Computed values

(114)-oriented tetragonal Ag3Pt12Ta surface (P4/mmm, No. 123) by RPBE => DFT-RPBE adsorption energy E_ads of O -0.50 eV, DFT-RPBE adsorption energy E_ads of C 1.33 eV, carbon adsorption energy minus oxygen adsorption energy calculated with the RPBE functional 1.831 eV
Pb2O3 (P21/c) by HSE06 => calculated minimum vertical gap between the valence and conduction bands 2.16 eV
orthorhombic F4Na2Ni (Pbam, No. 55) by HSE06 => calculated E_g 6.23 eV
ScNiC2 (P4/nmm), (112) surface, no spin by r²SCAN => surface energy 1.70 J m-2
In5SnSb3Te (C2221) by r²SCAN+rVV10 => formation energy per atom -0.20 eV per atom
(10-3)-oriented monoclinic AsGe3Te6 surface (P2_1/m, No. 11) by r²SCAN+D4 => surface energy 0.21 J m-2
orthorhombic Ag2BaS4Sn (I222, No. 23) by an optimally tuned hybrid with spin-orbit coupling => calculated E_g 1.80 eV; vs measured: band gap 1.88 eV (orthorhombic, single crystal)
orthorhombic AsBiCd2O6 (Cmc2_1, No. 36) by r²SCAN => calculated density 7.09 g/cm³, decomposition energy ΔE_d (compound minus competing phases) -26 meV atom⁻¹, cohesive energy 3.84 eV per atom
(10-13)-oriented trigonal Ge3Se2Te surface (P3m1, No. 156) by r²SCAN+rVV10 => surface energy 0.36 J m-2
Co2Si-type Pd2Sn by r²SCAN => volume per atom 16.8 Å³/atom
Sc5Te6 (C2/m) by r²SCAN+rVV10 => volume per atom 26.9 Å³/atom
tetragonal BeCu2SiTe4 (I-42m, No. 121) by HSE06+D3 => calculated minimum vertical gap between the valence and conduction bands 1.16 eV, calculated band gap including spin-orbit coupling 0.69 eV, calculated density 5.85 g/cm³, decomposition energy ΔE_d (compound minus competing phases) 17 meV atom⁻¹
paramelaconite (Cu4O3), (112) surface plane by BEEF-vdW, on RPBE's structures (remark: relaxed again to a volume 9% larger than its try's) => BEEF-vdW oxygen adsorption energy E_ads 1.75 eV, OH adsorption energy (BEEF-vdW) -0.06 eV, BEEF-vdW adsorption energy of O relative to that of OH 1.81 eV
tetragonal MnNi4 (I4/m, No. 87) by PBEsol => volume per atom 10.6 Å³/atom
(211)-oriented cubic Mn2O7Y2 surface (Fd-3m, No. 227) by r²SCAN => surface energy 1.88 J m-2
monoclinic AgO8Ta3 (P2_1/c, No. 14) by r²SCAN => calculated density 8.64 g/cm³, decomposition energy ΔE_d (compound minus competing phases) 14 meV atom⁻¹, cohesive energy 6.85 eV per atom